Relaxed structures from a DFT study of the reaction O-Ge(OEt)3* + Se(SiMe3)2 → O-Ge(OEt)2(Se(SiMe3))* + SiMe3(OEt) (ligand swap with a co-reactant; following O-H* + Ge(OEt)4 → O-Ge(OEt)3* + EtOH; the grafted Ge is bonded to one O of the surface) on α-cristobalite SiO2(101) with 4.9 single silanols per nm²

They can include metastable forms, forms that only their symmetry keeps from distorting, and reference structures, such as a clean host or a free molecule. Many lattices were held, and may come from another functional. Learned potentials proposed many of the starting structures, and made any amorphous part.

A slab (6 C, 1 Ge, 30 H, 67 O and 32 Si atoms), relaxed in r2SCAN+rVV10 with the first 40 atoms held:
136
Lattice="12.8567 0 0 -2.0524 12.6918 0 0 0 30" pbc="T T F"
H 7.08 2.814 6
H 3.353 5.987 6
H -0.375 9.16 6
H 8.755 12.333 6
H 1.73 0.184 6.474
H 10.859 3.357 6.474
H 7.132 6.53 6.474
H 3.405 9.703 6.474
O 5.86 1.102 7.332
O 2.133 4.275 7.332
O 11.262 7.448 7.332
O 7.535 10.621 7.332
Si 6.589 2.542 7.355
Si 2.862 5.715 7.355
Si -0.866 8.888 7.355
Si 8.264 12.061 7.355
Si 2.254 0.295 7.843
O 9.267 0.518 7.774
Si 11.383 3.467 7.843
O 5.539 3.691 7.774
Si 7.656 6.64 7.843
O 1.812 6.864 7.774
Si 3.929 9.813 7.843
O 10.941 10.037 7.774
O 0 2.816 7.898
O 9.129 5.989 7.898
O 5.402 9.162 7.898
O 1.675 12.335 7.898
Si 5.232 0.017 8.345
O 2.383 1.84 8.29
Si 1.505 3.19 8.345
O 11.512 5.013 8.29
Si 10.634 6.363 8.345
O 7.785 8.186 8.29
Si 6.907 9.536 8.345
O 4.058 11.358 8.29
O 7.806 2.577 8.414
O 4.078 5.75 8.414
O 0.351 8.923 8.414
O 9.481 12.096 8.414
Si 9.109 1.721 8.85
Si 5.378 4.89 8.847
Si 10.775 11.237 8.849
O 10.409 2.679 8.865
O 6.679 5.849 8.867
Si 1.653 8.067 8.859
O 2.956 9.021 8.865
O -0.773 12.187 8.868
O 5.239 0.65 9.829
O 1.54 3.831 9.824
O 10.681 7.013 9.819
O 6.907 10.173 9.831
O 5.19 4.271 10.328
O 10.512 10.659 10.333
O 8.944 1.152 10.354
O 1.481 7.518 10.373
O 0.134 2.131 11.241
O 9.211 5.339 11.198
Si 4.591 0.404 11.286
Si 0.89 3.564 11.27
Si 10.002 6.752 11.251
O 5.47 8.541 11.297
Si 6.271 9.948 11.296
O 1.777 11.668 11.275
O 3.574 1.609 11.636
O -0.151 4.756 11.604
O 8.977 7.95 11.588
O 5.277 11.166 11.664
Si 11.065 10.825 11.844
Si 9.446 1.378 11.878
Si 5.684 4.503 11.851
Si 1.942 7.706 11.918
O -0.323 10.175 11.934
O 10.909 0.754 12.138
O 7.163 3.9 12.103
O 5.803 6.076 12.169
O 3.415 7.095 12.173
O 9.567 2.945 12.254
Si 8.703 4.305 12.343
O -1.645 12.382 12.25
O 5.782 0.464 12.384
Si 12.469 1.087 12.376
O 2.047 3.606 12.399
O 11.153 6.749 12.389
Si 4.974 7.444 12.388
O 2.035 9.258 12.365
O 7.46 9.956 12.394
Si 1.168 10.631 12.373
Si -0.38 5.886 12.743
Si 8.763 9.068 12.743
O 8.386 0.626 12.837
Si 3.366 2.743 12.779
O 4.653 3.732 12.83
O 0.888 6.884 12.838
O 10.051 10.041 12.839
Si 5.059 12.323 12.772
O -0.14 1.759 13.842
O 8.914 5.012 13.804
O 1.165 11.378 13.795
O 5.238 7.994 13.893
H 9.822 4.975 14.14
H 6.165 8.12 14.144
H 0.767 1.693 14.179
O 3.028 2.096 14.223
O -0.733 5.166 14.165
H 8.723 7.413 14.247
O 8.413 8.323 14.153
O 4.855 11.653 14.228
H 6.649 2.572 14.289
H -0.359 4.289 14.313
H 3.662 1.467 14.624
H 1.63 11.056 14.598
H 3.678 9.192 15.053
H 1.211 8.73 15.17
C 6.903 2.467 15.346
H 7.72 1.744 15.438
O 5.086 0.839 15.607
H 7.275 3.432 15.701
H 6.267 9.946 15.73
Ge 3.953 12.03 15.686
C 3.098 9.43 15.949
O 2.685 10.824 15.904
H 6.815 12.377 15.896
C 1.859 8.576 16.037
C 5.693 2.042 16.142
H 4.905 2.797 16.086
H 2.143 7.52 16.053
H 7.854 10.188 16.46
C 6.782 10.344 16.609
H 3.741 9.286 16.825
C 6.482 11.815 16.777
H 1.291 8.8 16.942
O 5.08 12.052 17.021
H 5.943 1.878 17.195
H 6.466 9.779 17.49
H 6.995 12.225 17.652

A free molecule (6 C, 18 H, 1 Se and 2 Si atoms), relaxed in r2SCAN+rVV10:
27
pbc="F F F"
Se 1.244 -0.058 1.183
C -2.17 0.242 0.656
Si -0.661 1.215 1.176
C -0.456 2.708 0.073
C -0.842 1.77 2.949
H -2.124 -0.078 -0.387
H -2.304 -0.646 1.279
H -3.061 0.871 0.768
H -1.344 3.347 0.13
H -0.31 2.428 -0.973
H 0.409 3.302 0.38
H 0.047 2.309 3.285
H -0.991 0.919 3.618
H -1.701 2.442 3.053
C -0.104 -2.667 -0.588
Si 1.088 -1.24 -0.773
C 0.573 -0.155 -2.206
C 2.814 -1.893 -1.057
H -1.122 -2.329 -0.384
H 0.202 -3.322 0.232
H -0.124 -3.262 -1.509
H -0.444 0.227 -2.096
H 1.246 0.699 -2.315
H 0.61 -0.734 -3.135
H 3.153 -2.501 -0.214
H 2.843 -2.517 -1.956
H 3.529 -1.076 -1.189

A slab (12 C, 1 Ge, 48 H, 67 O, 1 Se and 34 Si atoms), relaxed in r2SCAN+rVV10 with the first 40 atoms held:
163
Lattice="12.8567 0 0 -2.0524 12.6918 0 0 0 30" pbc="T T F"
H 7.08 2.814 6
H 3.353 5.987 6
H -0.375 9.16 6
H 8.755 12.333 6
H 1.73 0.184 6.474
H 10.859 3.357 6.474
H 7.132 6.53 6.474
H 3.405 9.703 6.474
O 5.86 1.102 7.332
O 2.133 4.275 7.332
O 11.262 7.448 7.332
O 7.535 10.621 7.332
Si 6.589 2.542 7.355
Si 2.862 5.715 7.355
Si -0.866 8.888 7.355
Si 8.264 12.061 7.355
Si 2.254 0.294 7.843
O 9.266 0.518 7.774
Si 11.383 3.467 7.843
O 5.539 3.691 7.774
Si 7.656 6.64 7.843
O 1.812 6.864 7.774
Si 3.929 9.813 7.843
O 10.942 10.037 7.774
O 0 2.816 7.898
O 9.129 5.989 7.898
O 5.402 9.162 7.898
O 1.675 12.335 7.898
Si 5.232 0.017 8.345
O 2.383 1.84 8.29
Si 1.505 3.19 8.345
O 11.512 5.013 8.29
Si 10.634 6.363 8.345
O 7.785 8.186 8.29
Si 6.907 9.536 8.345
O 4.058 11.358 8.29
O 7.806 2.577 8.414
O 4.078 5.75 8.414
O 0.351 8.923 8.414
O 9.48 12.096 8.414
Si 9.108 1.721 8.85
Si 5.379 4.889 8.846
Si 10.773 11.238 8.849
O 10.409 2.678 8.866
O 6.679 5.849 8.867
Si 1.653 8.067 8.86
O 2.955 9.022 8.866
O -0.773 12.185 8.869
O 5.244 0.644 9.833
O 1.544 3.828 9.825
O 10.68 7.016 9.819
O 6.904 10.177 9.83
O 5.196 4.259 10.321
O 10.498 10.669 10.334
O 8.936 1.15 10.352
O 1.492 7.51 10.372
O 0.147 2.121 11.244
O 9.225 5.333 11.196
Si 4.604 0.403 11.295
Si 0.901 3.555 11.274
Si 10.011 6.748 11.255
O 5.478 8.546 11.306
Si 6.278 9.953 11.299
O 1.789 11.667 11.291
O 3.589 1.611 11.644
O -0.147 4.742 11.609
O 8.983 7.94 11.604
O 5.284 11.165 11.68
Si 5.7 4.498 11.839
Si 11.067 10.824 11.84
Si 9.451 1.371 11.871
Si 1.954 7.698 11.918
O -0.322 10.169 11.895
O 10.914 0.739 12.108
O 7.178 3.893 12.092
O 5.822 6.074 12.136
O 9.583 2.938 12.246
O 3.43 7.098 12.188
Si 8.717 4.296 12.338
O -1.639 12.375 12.268
O 5.792 0.458 12.396
Si 12.468 1.079 12.372
O 2.058 3.602 12.401
O 11.166 6.745 12.389
Si 4.995 7.435 12.388
O 2.033 9.253 12.358
O 7.476 9.962 12.387
Si 1.159 10.621 12.366
Si -0.37 5.876 12.744
Si 8.771 9.069 12.747
O 8.398 0.626 12.844
Si 3.383 2.75 12.784
O 4.668 3.743 12.826
O 0.902 6.871 12.836
O 10.066 10.033 12.843
Si 5.07 12.323 12.792
O -0.18 1.761 13.839
O 8.928 4.999 13.8
O 1.099 11.337 13.804
O 5.281 7.953 13.899
H 9.838 4.963 14.133
H 6.21 8.1 14.134
O 3.068 2.115 14.235
O -0.722 5.159 14.167
O 8.407 8.342 14.164
H 0.687 1.627 14.25
H 6.708 2.686 14.336
H -0.354 4.278 14.307
H 8.737 7.442 14.282
O 4.878 11.657 14.251
H 3.726 1.516 14.644
H 3.596 9.378 14.58
H 1.632 11.06 14.585
H 1.212 8.703 15.114
H 7.772 1.793 15.442
C 6.958 2.523 15.386
H 2.401 7.454 15.49
H 7.261 12.556 15.458
O 5.149 0.877 15.551
C 3.187 9.432 15.588
Ge 3.943 12.041 15.697
H 1.892 0.047 15.758
H 7.327 3.466 15.798
C 2.055 8.454 15.765
O 2.699 10.785 15.83
H 4.953 2.808 16.137
C 5.747 2.057 16.156
H 6.19 10.449 16.236
H 0.239 0.342 16.329
H 3.999 9.215 16.293
H 8.37 11.629 16.475
C 7.431 12.191 16.474
C 1.299 0.484 16.567
H 1.502 1.559 16.595
H 1.704 8.427 16.798
C 6.3 11.295 16.925
O 5.056 12.022 17.046
H 9.59 0.355 17.146
H 5.984 1.84 17.202
H 0.227 10.165 17.244
H -1.492 10.252 17.659
H 6.493 10.89 17.924
C -0.482 10.51 18
Si -0.358 12.361 18.199
H 3.694 10.086 18.526
Se 3.823 0.365 18.708
H 2.087 9.428 18.863
H -0.295 9.964 18.928
C 2.964 9.893 19.317
H 10.288 12.68 19.258
C 0.512 0.265 19.517
H 0.555 1.353 19.615
H 3.4 9.179 20.024
H 4.806 12.462 20.022
Si 2.546 11.491 20.186
H -1.309 12.525 20.494
C 4.119 12.249 20.846
H 0.401 10.723 21.197
H 5.98 0.491 21.38
H 4.618 11.558 21.534
C 1.323 11.181 21.565
H 1.057 12.111 22.073
H 1.757 10.5 22.305

A slab (12 C, 1 Ge, 48 H, 67 O, 1 Se and 34 Si atoms), relaxed in r2SCAN+rVV10 with the first 40 atoms held:
163
Lattice="12.8567 0 0 -2.0524 12.6918 0 0 0 30" pbc="T T F"
H 7.08 2.814 6
H 3.353 5.987 6
H -0.375 9.16 6
H 8.755 12.333 6
H 1.73 0.184 6.474
H 10.859 3.357 6.474
H 7.132 6.53 6.474
H 3.405 9.703 6.474
O 5.86 1.102 7.332
O 2.133 4.275 7.332
O 11.262 7.448 7.332
O 7.535 10.621 7.332
Si 6.589 2.542 7.355
Si 2.862 5.715 7.355
Si -0.866 8.888 7.355
Si 8.264 12.061 7.355
Si 2.254 0.294 7.843
O 9.266 0.518 7.774
Si 11.383 3.467 7.843
O 5.539 3.691 7.774
Si 7.656 6.64 7.843
O 1.812 6.864 7.774
Si 3.929 9.813 7.843
O 10.942 10.037 7.774
O 0 2.816 7.898
O 9.129 5.989 7.898
O 5.402 9.162 7.898
O 1.675 12.335 7.898
Si 5.232 0.017 8.345
O 2.383 1.84 8.29
Si 1.505 3.19 8.345
O 11.512 5.013 8.29
Si 10.634 6.363 8.345
O 7.785 8.186 8.29
Si 6.907 9.536 8.345
O 4.058 11.358 8.29
O 7.806 2.577 8.414
O 4.078 5.75 8.414
O 0.351 8.923 8.414
O 9.48 12.096 8.414
Si 5.377 4.891 8.849
Si 10.772 11.236 8.847
Si 9.11 1.721 8.853
O 10.41 2.679 8.866
O 6.681 5.846 8.867
Si 1.652 8.067 8.859
O 2.956 9.02 8.866
O -0.774 12.185 8.87
O 5.263 0.64 9.836
O 1.535 3.833 9.822
O 10.714 7.006 9.816
O 6.88 10.177 9.834
O 5.179 4.286 10.335
O 10.483 10.654 10.323
O 8.954 1.16 10.361
O 1.478 7.513 10.371
O 0.164 2.1 11.238
O 9.241 5.308 11.169
Si 10.022 6.727 11.235
Si 4.624 0.374 11.295
Si 0.899 3.544 11.271
O 5.506 8.51 11.321
Si 6.288 9.928 11.315
O 1.815 11.635 11.261
O 8.983 7.919 11.535
O 3.597 1.574 11.643
O -0.153 4.719 11.628
O -0.313 10.152 11.847
Si 11.068 10.792 11.824
O 5.29 11.116 11.763
Si 9.457 1.373 11.887
Si 5.687 4.493 11.857
Si 1.946 7.691 11.915
O 10.924 0.755 12.144
O 7.174 3.893 12.067
O 5.802 6.056 12.223
O 3.421 7.081 12.159
O 9.573 2.939 12.281
Si 8.71 4.3 12.325
Si 1.159 10.61 12.341
O -1.65 12.342 12.257
O 5.796 0.418 12.413
Si 12.489 1.062 12.374
O 2.071 3.592 12.382
O 11.157 6.728 12.388
Si 4.975 7.431 12.412
O 2.032 9.241 12.372
O 7.51 9.937 12.375
Si 8.789 9.013 12.713
O 8.406 0.614 12.845
Si 3.377 2.718 12.773
O 4.674 3.695 12.836
Si -0.376 5.867 12.751
O 0.895 6.862 12.834
O 10.092 9.971 12.827
Si 5.082 12.306 12.843
O -0.102 1.732 13.839
O 8.892 5.047 13.773
O 1.055 11.351 13.761
O 5.183 7.993 13.92
H 9.791 5.012 14.136
H 8.639 7.278 14.117
O 8.445 8.226 14.094
H 0.817 1.689 14.151
O 3.007 2.077 14.213
H 6.744 2.516 14.159
O -0.725 5.168 14.183
H 6.082 8.215 14.2
H -0.359 4.288 14.334
O 4.911 11.714 14.34
H 1.615 11.146 14.547
H 3.648 1.46 14.624
H 3.489 9.324 14.762
H 8.045 10.851 14.755
H 1.041 8.876 15.141
C 6.935 2.509 15.234
H 7.745 1.801 15.441
H 11.439 0.121 15.476
O 5.096 0.91 15.525
H 7.281 3.506 15.523
H 9.523 10.34 15.576
C 3.019 9.501 15.73
C 8.557 10.842 15.723
H 4.9 2.904 15.835
H 2.059 7.593 15.803
O 2.629 10.901 15.823
Ge 3.951 12.093 15.773
C 1.788 8.648 15.906
C 5.679 2.152 15.99
C 8.765 12.266 16.192
H 9.859 0.093 16.28
H 9.644 7.506 16.4
H 7.975 6.932 16.537
H 3.768 9.291 16.506
O 7.733 10.105 16.623
H 1.332 8.798 16.888
H 5.878 2.075 17.065
C 8.795 7.411 17.082
H 9.259 12.294 17.168
Se 5.203 12.082 17.7
H 1.471 12.408 17.686
Si 8.279 9.066 17.779
H 9.096 6.741 17.895
H 10.57 10.02 17.998
H 4.128 1.235 18.367
H 5.94 8.544 18.362
C 3.941 0.181 18.581
H 2.65 9.696 18.614
C 9.743 9.8 18.682
C 6.833 8.822 18.93
H 9.475 10.73 19.191
Si 3.408 11.982 19.184
H 3.184 0.129 19.373
H 10.122 9.102 19.436
H 6.603 9.742 19.476
C 3.023 10.19 19.514
H 7.032 8.031 19.659
H 3.907 9.647 19.856
H 2.249 10.107 20.286
H 6.391 1.159 20.526
C 6.15 0.11 20.712
H 5.004 12.304 21.065
H 5.412 0.069 21.52

A slab (12 C, 1 Ge, 48 H, 67 O, 1 Se and 34 Si atoms), relaxed in r2SCAN+rVV10 with the first 40 atoms held:
163
Lattice="12.8567 0 0 -2.0524 12.6918 0 0 0 30" pbc="T T F"
H 7.08 2.814 6
H 3.353 5.987 6
H -0.375 9.16 6
H 8.755 12.333 6
H 1.73 0.184 6.474
H 10.859 3.357 6.474
H 7.132 6.53 6.474
H 3.405 9.703 6.474
O 5.86 1.102 7.332
O 2.133 4.275 7.332
O 11.262 7.448 7.332
O 7.535 10.621 7.332
Si 6.589 2.542 7.355
Si 2.862 5.715 7.355
Si -0.866 8.888 7.355
Si 8.264 12.061 7.355
Si 2.254 0.295 7.843
O 9.267 0.518 7.774
Si 11.383 3.467 7.843
O 5.539 3.691 7.774
Si 7.656 6.64 7.843
O 1.812 6.864 7.774
Si 3.929 9.813 7.843
O 10.941 10.037 7.774
O 0 2.816 7.898
O 9.129 5.989 7.898
O 5.402 9.162 7.898
O 1.675 12.335 7.898
Si 5.232 0.017 8.345
O 2.383 1.84 8.29
Si 1.505 3.19 8.345
O 11.512 5.013 8.29
Si 10.634 6.363 8.345
O 7.785 8.186 8.29
Si 6.907 9.536 8.345
O 4.058 11.358 8.29
O 7.806 2.577 8.414
O 4.078 5.75 8.414
O 0.351 8.923 8.414
O 9.481 12.096 8.414
Si 9.109 1.722 8.85
Si 5.378 4.89 8.848
Si 10.776 11.238 8.849
O 10.409 2.679 8.865
O 6.679 5.849 8.865
Si 1.652 8.067 8.86
O 2.956 9.021 8.865
O -0.772 12.187 8.868
O 5.228 0.635 9.835
O 1.555 3.838 9.818
O 10.674 7.018 9.817
O 6.91 10.171 9.831
O 5.193 4.277 10.331
O 10.515 10.668 10.336
O 8.945 1.157 10.356
O 1.473 7.52 10.373
O 0.151 2.115 11.205
O 9.198 5.345 11.19
Si 4.597 0.4 11.302
Si 0.894 3.555 11.255
Si 10.001 6.75 11.25
O 5.463 8.551 11.302
Si 6.271 9.955 11.296
O 1.8 11.657 11.34
O 3.575 1.606 11.643
O -0.166 4.73 11.58
O 8.983 7.95 11.605
O 5.289 11.184 11.655
Si 11.066 10.836 11.848
Si 9.452 1.391 11.877
Si 5.682 4.512 11.854
Si 1.937 7.686 11.921
O -0.325 10.185 11.944
O 10.917 0.772 12.134
O 7.159 3.906 12.111
O 5.805 6.085 12.175
O 3.416 7.085 12.156
O 9.569 2.959 12.25
Si 8.7 4.315 12.342
O -1.642 12.391 12.264
O 5.802 0.489 12.381
Si 12.478 1.101 12.361
O 2.041 3.601 12.393
O 11.159 6.726 12.38
Si 4.968 7.45 12.389
O 2.016 9.231 12.393
O 7.458 9.955 12.397
Si 1.165 10.611 12.417
Si -0.382 5.85 12.731
O 8.401 0.639 12.845
Si 3.364 2.747 12.78
O 4.647 3.741 12.83
O 0.899 6.83 12.828
Si 8.764 9.074 12.75
O 10.045 10.056 12.838
Si 5.072 12.339 12.768
O -0.129 1.819 13.809
O 8.922 5.024 13.8
O 5.212 8.003 13.897
O 1.118 11.32 13.859
H 9.833 4.974 14.13
O -0.733 5.098 14.139
H 0.773 1.742 14.158
O 3.024 2.101 14.224
H -0.411 4.191 14.229
H 6.133 8.143 14.16
O 8.428 8.346 14.173
O 4.861 11.661 14.217
H 6.626 2.727 14.334
H 8.717 7.428 14.265
H 3.678 1.501 14.638
H 1.658 11.075 14.645
H 11.306 7.54 14.877
H -1.111 9.249 14.863
H -1.164 11.641 15.009
H 0.138 8.014 15.056
H 3.781 9.252 15.213
C -0.886 8.287 15.324
C 6.877 2.602 15.389
H 7.722 1.909 15.465
H 10.229 12.519 15.489
O 5.127 0.898 15.571
H 10.272 10.754 15.578
H 6.489 10.182 15.686
C 10.867 11.659 15.728
Ge 4.005 12.095 15.689
H 6.808 12.678 15.735
H 7.208 3.57 15.776
H 2.13 8.981 15.798
O 2.733 10.911 15.945
C 3.072 9.497 16.009
H 4.864 2.83 16.129
C 5.681 2.103 16.161
H 8.101 10.656 16.22
C 7.042 10.678 16.489
C 6.589 12.109 16.648
H 2.697 0.479 16.889
O 5.185 12.198 16.975
H 9.368 9.019 17.14
H 5.93 1.908 17.208
H 9.495 7.264 17.228
Si -1.111 8.272 17.177
H 1.322 1.533 17.27
H -0.589 5.873 17.384
H 3.825 8.041 17.378
C 3.597 9.111 17.37
H 6.909 10.113 17.415
Si -1.354 11.839 17.472
H 7.106 12.596 17.481
C 1.847 0.617 17.564
C 9.926 8.201 17.6
H 4.513 9.656 17.61
H 0.849 6.849 17.707
C -0.23 6.782 17.879
H 2.853 9.321 18.141
Se -0.075 10.062 18.154
H 11.543 0.261 18.389
H 2.238 0.762 18.575
H 9.383 11.196 18.604
C 10.061 12.053 18.645
H 9.767 8.243 18.681
H -0.396 6.679 18.954
H 10.406 12.154 19.677

A slab (12 C, 1 Ge, 48 H, 67 O, 1 Se and 34 Si atoms), relaxed in r2SCAN+rVV10 with the first 40 atoms held:
163
Lattice="12.8567 0 0 -2.0524 12.6918 0 0 0 30" pbc="T T F"
H 7.08 2.814 6
H 3.353 5.987 6
H -0.375 9.16 6
H 8.755 12.333 6
H 1.73 0.184 6.474
H 10.859 3.357 6.474
H 7.132 6.53 6.474
H 3.405 9.703 6.474
O 5.86 1.102 7.332
O 2.133 4.275 7.332
O 11.262 7.448 7.332
O 7.535 10.621 7.332
Si 6.589 2.542 7.355
Si 2.862 5.715 7.355
Si -0.866 8.888 7.355
Si 8.264 12.061 7.355
Si 2.254 0.295 7.843
O 9.267 0.518 7.774
Si 11.383 3.467 7.843
O 5.539 3.691 7.774
Si 7.656 6.64 7.843
O 1.812 6.864 7.774
Si 3.929 9.813 7.843
O 10.941 10.037 7.774
O 0 2.816 7.898
O 9.129 5.989 7.898
O 5.402 9.162 7.898
O 1.675 12.335 7.898
Si 5.232 0.017 8.345
O 2.383 1.84 8.29
Si 1.505 3.19 8.345
O 11.512 5.013 8.29
Si 10.634 6.363 8.345
O 7.785 8.186 8.29
Si 6.907 9.536 8.345
O 4.058 11.358 8.29
O 7.806 2.577 8.414
O 4.078 5.75 8.414
O 0.351 8.923 8.414
O 9.481 12.096 8.414
Si 9.109 1.72 8.847
Si 5.379 4.891 8.85
Si 10.777 11.239 8.847
O 10.407 2.68 8.864
O 6.679 5.85 8.864
Si 1.652 8.065 8.859
O 2.954 9.021 8.865
O -0.773 12.189 8.867
O 5.23 0.648 9.83
O 1.558 3.842 9.815
O 10.65 7.005 9.828
O 6.899 10.173 9.83
O 8.952 1.13 10.343
O 5.207 4.285 10.338
O 10.529 10.668 10.334
O 1.474 7.502 10.366
O 0.102 2.164 11.206
Si 0.875 3.588 11.246
O 9.143 5.393 11.248
Si 4.587 0.431 11.294
Si 9.98 6.779 11.273
O 5.447 8.574 11.322
Si 6.255 9.976 11.295
O 1.771 11.698 11.323
O -0.158 4.793 11.544
O 3.573 1.646 11.624
O 8.992 8.004 11.627
O 5.275 11.211 11.643
Si 11.077 10.868 11.843
Si 9.449 1.396 11.861
Si 5.676 4.531 11.868
Si 1.934 7.698 11.91
O -0.322 10.206 11.972
O 10.909 0.774 12.151
O 9.57 2.973 12.176
O 7.139 3.906 12.162
O 5.802 6.107 12.179
O 3.406 7.089 12.17
O -1.626 12.431 12.222
O 2.036 9.257 12.323
O 5.785 0.508 12.382
Si 12.468 1.124 12.356
O 2.01 3.616 12.395
Si 8.687 4.311 12.368
O 11.141 6.744 12.402
Si 4.957 7.466 12.408
O 7.444 9.999 12.392
Si 1.182 10.63 12.4
Si -0.386 5.879 12.726
O 8.382 0.677 12.835
Si 3.343 2.774 12.77
O 4.614 3.781 12.831
O 0.876 6.886 12.838
Si 8.759 9.141 12.757
O 10.045 10.116 12.839
Si 5.063 12.362 12.76
O -0.121 1.816 13.813
O 8.936 4.92 13.861
O 5.185 8.018 13.917
O 1.198 11.32 13.852
H 0.791 1.75 14.141
H 9.861 4.9 14.15
O -0.706 5.08 14.115
O 3.004 2.114 14.209
H -0.365 4.177 14.18
H 6.103 8.156 14.189
O 8.4 8.475 14.202
O 4.875 11.693 14.217
H 6.274 2.409 14.317
H 8.948 7.744 14.506
H 1.701 11 14.631
H 3.685 1.576 14.662
H 2.788 8.603 14.755
H 11.075 8.751 15.044
H -1.134 11.298 15.001
H -0.387 7.687 15.249
H 10.86 7.001 15.309
C 6.145 2.179 15.379
H 10.365 12.375 15.368
O 5.249 1.032 15.487
C 11.45 7.883 15.589
H 6.551 10.307 15.606
H 10.191 10.633 15.587
H 4.57 3.603 15.738
C 10.889 11.466 15.689
Ge 4.018 12.176 15.675
H 8.883 0.092 15.798
H 7.126 1.918 15.796
C 2.472 8.618 15.798
H 1.392 8.766 15.86
H 6.208 4.218 16.005
O 2.759 11.001 16
C 5.557 3.347 16.128
H 2.715 7.647 16.239
H 8.117 10.729 16.292
H 4.264 9.608 16.467
C 3.176 9.715 16.549
C 7.04 10.752 16.477
C 6.588 12.177 16.68
H 2.808 0.13 16.795
O 5.18 12.255 16.977
H 1.533 1.311 17.145
H 5.469 3.12 17.192
Si 11.375 8.072 17.447
H 6.823 10.145 17.36
Si -1.348 11.692 17.431
C 1.978 0.363 17.469
H 9.08 9.03 17.479
H 7.086 12.625 17.545
H 2.902 9.72 17.607
H 9.054 7.28 17.702
H 11.672 5.665 17.905
H 0.373 6.501 17.927
C 9.588 8.199 17.973
H 11.638 0.319 18.25
C -0.675 6.58 18.227
Se -0.234 9.836 18.206
H 2.389 0.511 18.471
H 9.339 11.288 18.586
C 10.083 12.089 18.574
H 9.497 8.338 19.054
H -0.713 6.626 19.318
H 10.43 12.235 19.6

A slab (12 C, 1 Ge, 48 H, 67 O, 1 Se and 34 Si atoms), relaxed in r2SCAN+rVV10 with the first 40 atoms held:
163
Lattice="12.8567 0 0 -2.0524 12.6918 0 0 0 30" pbc="T T F"
H 7.08 2.814 6
H 3.353 5.987 6
H -0.375 9.16 6
H 8.755 12.333 6
H 1.73 0.184 6.474
H 10.859 3.357 6.474
H 7.132 6.53 6.474
H 3.405 9.703 6.474
O 5.86 1.102 7.332
O 2.133 4.275 7.332
O 11.262 7.448 7.332
O 7.535 10.621 7.332
Si 6.589 2.542 7.355
Si 2.862 5.715 7.355
Si -0.866 8.888 7.355
Si 8.264 12.061 7.355
Si 2.254 0.295 7.843
O 9.267 0.518 7.774
Si 11.383 3.467 7.843
O 5.539 3.691 7.774
Si 7.656 6.64 7.843
O 1.812 6.864 7.774
Si 3.929 9.813 7.843
O 10.941 10.037 7.774
O 0 2.816 7.898
O 9.129 5.989 7.898
O 5.402 9.162 7.898
O 1.675 12.335 7.898
Si 5.232 0.017 8.345
O 2.383 1.84 8.29
Si 1.505 3.19 8.345
O 11.512 5.013 8.29
Si 10.634 6.363 8.345
O 7.785 8.186 8.29
Si 6.907 9.536 8.345
O 4.058 11.358 8.29
O 7.806 2.577 8.414
O 4.078 5.75 8.414
O 0.351 8.923 8.414
O 9.481 12.096 8.414
Si 9.109 1.721 8.846
Si 5.379 4.891 8.849
Si 10.777 11.239 8.847
O 10.407 2.68 8.864
O 6.679 5.85 8.865
Si 1.652 8.065 8.859
O 2.954 9.021 8.866
O -0.773 12.19 8.867
O 5.23 0.648 9.83
O 1.557 3.842 9.815
O 10.652 7.004 9.828
O 6.899 10.171 9.832
O 8.952 1.13 10.341
O 5.205 4.285 10.337
O 10.531 10.667 10.334
O 1.473 7.502 10.366
O 0.096 2.168 11.205
Si 0.872 3.59 11.246
O 9.143 5.396 11.249
Si 4.586 0.43 11.293
Si 9.98 6.781 11.274
O 5.445 8.572 11.325
Si 6.255 9.973 11.297
O 1.772 11.696 11.324
O -0.159 4.796 11.547
O 3.57 1.643 11.624
O 8.994 8.009 11.622
O 5.277 11.211 11.645
Si 11.078 10.869 11.843
Si 9.449 1.398 11.859
Si 5.675 4.53 11.866
Si 1.933 7.697 11.911
O -0.321 10.207 11.979
O 10.907 0.772 12.15
O 9.572 2.975 12.172
O 7.139 3.904 12.158
O 5.8 6.104 12.18
O 3.404 7.086 12.171
O -1.625 12.434 12.22
O 2.037 9.256 12.326
O 5.784 0.507 12.381
Si 12.466 1.125 12.353
O 2.008 3.613 12.395
Si 8.685 4.311 12.366
O 11.138 6.747 12.406
Si 4.955 7.463 12.409
O 7.441 9.994 12.397
Si 1.183 10.629 12.403
Si -0.389 5.882 12.728
O 8.38 0.681 12.833
Si 3.342 2.772 12.769
O 4.614 3.777 12.828
O 0.874 6.889 12.84
Si 8.761 9.141 12.758
O 10.044 10.12 12.839
Si 5.064 12.364 12.759
O -0.125 1.816 13.812
O 8.928 4.914 13.861
O 5.183 8.013 13.919
O 1.203 11.318 13.856
H 0.787 1.748 14.141
H 9.854 4.909 14.148
O -0.71 5.085 14.117
O 3.007 2.115 14.21
H -0.37 4.182 14.184
H 6.101 8.153 14.191
O 8.411 8.468 14.2
O 4.877 11.698 14.217
H 6.302 2.407 14.306
H 8.969 7.743 14.503
H 1.715 11.007 14.632
H 3.694 1.587 14.666
H 2.78 8.631 14.758
H -1.112 11.33 14.99
H 11.158 8.744 15.094
H 10.362 12.381 15.343
C 6.169 2.194 15.371
H 10.857 7.018 15.424
H -0.357 7.623 15.353
O 5.268 1.052 15.492
H 6.574 10.329 15.589
H 10.232 10.639 15.593
H 4.595 3.625 15.704
C 11.488 7.88 15.676
C 10.909 11.491 15.678
Ge 4.033 12.193 15.678
H 8.894 0.115 15.775
H 7.147 1.937 15.797
C 2.488 8.637 15.809
H 1.408 8.778 15.894
H 6.233 4.245 15.959
O 2.773 11.02 16.011
C 5.582 3.377 16.099
H 2.748 7.664 16.237
H 8.144 10.761 16.259
H 4.288 9.628 16.45
C 7.069 10.777 16.454
C 3.202 9.734 16.551
C 6.611 12.2 16.66
H 2.83 0.194 16.763
O 5.205 12.271 16.971
H 1.542 1.375 17.058
H 5.494 3.17 17.168
H 6.865 10.171 17.34
C 1.99 0.442 17.419
Si -1.325 11.761 17.412
Si 11.406 8.151 17.526
H 9.124 9.134 17.48
H 7.115 12.653 17.519
H 2.945 9.736 17.614
H 9.073 7.403 17.816
C 9.617 8.33 18.031
H 11.682 5.761 18.08
H 0.386 6.592 18.109
H 11.653 0.392 18.204
Se -0.19 9.932 18.218
H 2.389 0.625 18.421
C -0.67 6.686 18.379
H 9.37 11.368 18.584
C 10.107 12.175 18.55
H 9.521 8.541 19.099
H -0.734 6.773 19.467
H 10.456 12.35 19.571
